Computed values

Pb2TiO4 (No. 62) / DFT (r2SCAN) / crystallographic density Dx: 7.02 g/cc / signed distance to the hull of all other phases (positive above): 104 meV per atom / cohesive energy per atom: 5.17 eV/atom
In31VTe16S32 (Cm) / r²SCAN+rVV10 / formation energy per atom: -0.62 eV/atom
CoGaGe2 (No. 63) / DFT (r2SCAN) / shear modulus: 56 GPa / modulus of elasticity: 144 GPa
Ti2Cu(001) surface (No. 139), sites: 1 / RPA, on RPBE's structures / ΔE_H* (RPA): -0.83 eV
1H-CaAlSi / DFT (r2SCAN) / net magnetic moment μ: 0.00 μB/atom
Nb4W3 (No. 166) / DFT (r2SCAN) / formation energy per atom: -0.04 eV/atom
Mg30CoVO32 (No. 123) / r²SCAN+U / energy to create one oxygen vacancy on a crystal facet: 6.31 eV
Dy3Rh2Ga9 (No. 71) / DFT (r2SCAN) / bulk elastic modulus: 111 GPa